First-principles data

a 4-atom Mn cluster on bare TiN(111), ending in Ti, lowest flat-lying form / PBEsol (remark: the slab's magnetism may be an artefact) / min. d(Mn–Mn), intracluster: 2.58 Å / shortest distance to a surface Ti atom: 2.53 Å / cluster net charge from Bader analysis: -1.82 e / cluster-projected net spin moment, Hirshfeld scheme: 14.1 Bohr magnetons / adhesion energy from a single-point free-cluster reference at the supported geometry (positive if bound): 10.60 eV